{"formula": "ZnGa₂SiAs₄", "sg": "I-42m", "xc": "rSCAN", "atomic volume [Å^3/atom]": 22.2}
{"formula": "Zr₃Cr₈Al", "sg": "P3m1", "xc": "optB88-vdW", "DOS near EF (about ±0.4 eV) [states/eV per atom]": 1.043}
{"formula": "TiTaAl₂C₄", "sg": "C2/m", "xc": "PET-OMat-S (machine-learned potential)", "remark": "without LO-TO splitting", "ω_max(Γ) [1/cm]": 728}
{"formula": "KCaBr3", "sg": "R-3", "case": "neutral Br vacancy, 30-atom cell", "xc": "GGA-PBEsol", "calculated largest Eg near the Fermi energy [eV]": 3.453, "calculated HOMO-LUMO energy gap ΔEHL [eV]": 0.250}
{"formula": "Ti₄TaRu(010)", "sg": "C2/m", "case": "t_film = 11.1 Å", "xc": "r²SCAN", "surface formation energy [J/m²]": 2.21}
{"formula": "Sr₂AlNbO₆", "sg": "Fm-3m", "case": "point defect Sn_Nb, 1/4 substitution", "xc": "LC-ωPBE", "calculated HOMO-LUMO energy gap ΔEHL [eV]": 0.000}
{"formula": "Ti6Sn2O", "sg": "P-3m1", "xc": "r²SCAN", "DOS near EF (about ±0.2 eV) [states/eV per atom]": 0.847}
{"formula": "PtN2", "sg": "Pa-3", "case": "Ga substituting for N, 1 in 16", "xc": "mBJ", "calculated largest Eg near the Fermi energy [eV]": 0.373, "calculated HOMO-LUMO energy gap ΔEHL [eV]": 0.000}
{"formula": "Cd2HgSeTe2", "sg": "P3m1", "case": "neutral Te vacancy (site 3 of 4), 36-atom cell", "xc": "HSE06", "calculated largest Eg near the Fermi energy [eV]": 0.939, "calculated HOMO-LUMO energy gap ΔEHL [eV]": 0.939}
{"formula": "Fe₅Sb₄(110)", "sg": "I4/m", "case": "t_film = 13.1 Å", "xc": "GGA-PBEsol", "workfunction [eV]": 4.52}
{"formula": "Sc₂BiSbTe₆", "sg": "Cm", "xc": "LDA", "calculated minimum direct band gap [eV]": 0.734}
{"formula": "Sr₂BiSbV₂O₁₀", "sg": "P1", "xc": "PET-OMat-S+D3(BJ) (machine-learned potential)", "S-wave velocity of the polycrystalline material [km/s]": 2.299, "Debye temperature (elastic) [K]": 303.2}